Computed values

cyclo-CCHCH2CHCCHCH2CH_ads at the Pt(111) surface by rev-vdW-DF2 → shortest bond from adsorbate C to surface Pt 2.03 Å, longest C-C bond length within the adsorbate 1.53 Å